Simulation summary

Q: What does r2SCAN+rVV10 give for Nb substituting for Si in La2SiO5 in P21/c (1 in 4)?
A: The net spin moment of the cell is 1 μB and the largest spin moment on one atom is 0.307 μB.

Q: What does HLE16 give for the point defect N_O (site 2 of 2) in a sheet of molybdenum(VI) dichloride dioxide (12.5% N doping)?
A: The net spin moment of the cell is 1 μB and the largest spin moment on one atom is 0.635 μB.